Computed values

Q: What does transition-state theory on r²SCAN+rVV10 give for the reaction [CHO2]* + Hf(NMe2)4 → NMe2* + [CHO2]Hf(NMe2)3* (Hf(NMe2)4 = tetrakis(dimethylamido)hafnium) at a full inhibitor layer of HCOOH (bound by HCOOH + OH* → CHO2* + H2O; 6.7 per nm²) on OH-terminated amorphous HfO2 (6.7 OH nm⁻²) (at a gas pressure of 10 Pa, in a 1.19 nm² simulation cell) (remark: not checked against measurements; from a constrained structure, not a true saddle; one patch of a glass that a learned potential made; the top lies beyond the product, and no barrier on the way was located; with estimated vibrations)?
A: The kB T² d ln k/dT for the reaction from the adsorbed state at 250 °C is 0.15 eV, the log10 A (s⁻¹), reaction from the adsorbed state, 250 °C is 13.1 and the common logarithm of the forward reaction rate coefficient (per second, from the adsorbed state) at 250 °C is 11.6.

Q: What does transition-state theory on r²SCAN+rVV10 give for the reaction Ru(EtCp)2 → C14H17Ru* + H* (by C-H scission; Ru(EtCp)2 = bis(ethylcyclopentadienyl)ruthenium) at a full inhibitor layer of butylsilane (bound by SiH3(nBu) → SiC4H11* + ½ H2; 6.1 per nm²), less one molecule per cell, on bare Cu(111) (1.48 nm² cell, gas at 10 Pa) (remark: not checked against measurements; an unconfirmed saddle; with estimated vibrations)?
A: The kB T² d ln k/dT for the reaction from the adsorbed state at 250 °C is 2.58 eV, the log10 A (s⁻¹), reaction from the adsorbed state, 250 °C is 13.9, the common logarithm of the forward reaction rate coefficient (per second, from the adsorbed state) at 250 °C is -11.0 and the log10 of the reaction probability per impingement at T = 250 °C is -22.1.

Task: estimate the transition-state theory on optB88-vdW//r²SCAN+rVV10 result for the reaction MoO2(acac)2 → C10H13MoO6* + H* (by C-H scission; MoO2(acac)2 = bis(acetylacetonato)dioxomolybdenum) on bare Ru(0001) (1.57 nm² cell, gas at 10 Pa) (remark: r2SCAN+rVV10 missed its lab check on sticking probabilities; a bond of the adsorbed molecule is much longer than in the gas; a structure isn't fully relaxed).
Answer: kB T² d ln k/dT for the reaction from the adsorbed state at 250 °C 0.13 eV and common logarithm of the forward reaction rate coefficient (per second, from the adsorbed state) at 250 °C 12.4

Q: What does transition-state theory on r²SCAN+rVV10 give for the reaction OMe* + MoCl5 → Cl* + MoCl4(OMe) on (101) surface of α-cristobalite SiO2 at a coverage of 4.9 OCH3 nm⁻² (at a gas pressure of 10 Pa, in a 1.63 nm² simulation cell) (remark: this method missed its lab check on sticking probabilities; an approximate top, which may be no true saddle; with estimated vibrations)?
A: The kB T² d ln k/dT for the reaction from the adsorbed state at 250 °C is 1.23 eV, the log10 A (s⁻¹), reaction from the adsorbed state, 250 °C is 11.5, the common logarithm of the forward reaction rate coefficient (per second, from the adsorbed state) at 250 °C is -0.3, the log10(k_−1/s⁻¹) for the reverse step at 250 °C is 0.5 and the log10 of the reaction probability per impingement at T = 250 °C is -11.1.

Q: What does transition-state theory on r²SCAN+rVV10 give for the reaction [C6H6N]* + MoO2Cl2 → Cl* + [C6H6N]MoO2Cl at a full inhibitor layer of aniline (bound by aniline + OH* → C6H6N* + H2O; 3.3 per nm²), less one molecule per cell, on hydroxylated h-La2O3(0001) with 10.0 OH nm⁻² (at a gas pressure of 10 Pa, in a 1.20 nm² simulation cell) (remark: not checked against measurements; from a constrained structure, not a true saddle; the products lie above the transition state; the slab has a lower form; the surface has many forms, and lower ones may exist; with estimated vibrations)?
A: The kB T² d ln k/dT for the reaction from the adsorbed state at 400 °C is 0.34 eV, the log10 A (s⁻¹), reaction from the adsorbed state, 400 °C is 13.2, the common logarithm of the forward reaction rate coefficient (per second, from the adsorbed state) at 400 °C is 10.7 and the log10 of the reaction probability per impingement at T = 400 °C is 0.0.

Task: estimate the transition-state theory on ωB97M-V//r²SCAN+rVV10 result for the reaction C5H13O3Si* + H2 → C5H14O3Si + H* at a full inhibitor layer of trimethoxy(propyl)silane (bound by Si(nPr)(OMe)3 + H* → SiC5H13O2* + CH4O; 2.0 per nm²) on amorphous WO3 with 4.1 × 10¹⁴ OH/cm² (model of W native oxide) (at a gas pressure of 10 Pa, in a 1.46 nm² simulation cell) (remark: r2SCAN+rVV10 missed its lab check on layers' densities and losses; one patch of a glass that a learned potential made; the adsorbed and transition states count from slightly different forms of the surface; the reference surface relaxed to a lower form).
Answer: kB T² d ln k/dT for the reaction from the adsorbed state at 250 °C 2.26 eV and common logarithm of the forward reaction rate coefficient (per second, from the adsorbed state) at 250 °C -11.7

Task: estimate the transition-state theory on ωB97M-V//r²SCAN+rVV10 result for the reaction Ru(tmm)(CO)3 → Ru(tmm)(CO)2* + CO (Ru(tmm)(CO)3 = tricarbonyl(trimethylenemethane)ruthenium) at a full inhibitor layer of aniline (bound by aniline → C6H6N* + H*; 2.7 per nm²), less one molecule per cell, on bare amorphous Al2O3 (1.11 nm² cell, gas at 10 Pa) (remark: not checked against measurements; an unconfirmed saddle; one patch of a glass that a learned potential made; with estimated vibrations).
Answer: kB T² d ln k/dT for the reaction from the adsorbed state at 250 °C 1.81 eV, common logarithm of the forward reaction rate coefficient (per second, from the adsorbed state) at 250 °C -3.3, log10(k_−1/s⁻¹) for the reverse step at 250 °C 10.7 and log10 of the reaction probability per impingement at T = 250 °C -12.2

Task: estimate the transition-state theory on optB88-vdW//r²SCAN+rVV10 result for the reaction MoCp2H2 → MoH(C5H5)2* + H* (MoCp2H2 = bis(cyclopentadienyl)dihydridomolybdenum) at a full inhibitor layer of aniline (bound by aniline → C6H6N* + ½ H2; 2.7 per nm²) on bare W(110) (1.48 nm² cell, gas at 10 Pa) (remark: not checked against measurements; a higher saddle may lie on the way; from a constrained structure, not a true saddle; other bonds change too; the inhibitors move aside, over an unknown barrier; the top may be a constrained point on the way into the layer; with estimated vibrations).
Answer: kB T² d ln k/dT for the reaction from the adsorbed state at 250 °C 1.23 eV, common logarithm of the forward reaction rate coefficient (per second, from the adsorbed state) at 250 °C 0.2 and log10 of the reaction probability per impingement at T = 250 °C -8.4